DFT (PBEsol) run on ZrSi2 in Cmcm, #63, C49 structure, axes c < a < b, in shear on (010) along [100], other stresses relaxed (remark: not checked against measurements) finished: γ_eng at τ_peak = 18.5 %
r2SCAN meta-GGA run on Ga2O3 in R-3c, #167, corundum lattice, sheared along [1-100] on the (0001) plane, remaining stresses kept at zero (remark: not checked against measurements) finished: γ_eng at τ_peak = 21 %